Formula & Case & Method & Remark & Bader charge on Na at the site of attack [e] & AIM charge on the departing oxygen atom [e] & Atoms-in-molecules (AIM) net charge of the molecule's nitrogen [e] & net atomic charge of the transferred H from Bader analysis [e] \\
\hline
amorphous Na2Si2O5 network & reaction Na-O + NH3 → Na-NH2 + H-O of one molecule with one Na-O bond, typical site, 2.28 Å Na–O bond between the attacked Na (bonded to 5 O) and the leaving O (bonded to 1 Si and 3 Na, at 86°, 99° and 134° to the bond), product side & r2SCAN+rVV10 & a learned potential made the glass; other bonds change too & 0.89 & -1.57 & -1.47 & 0.67 \\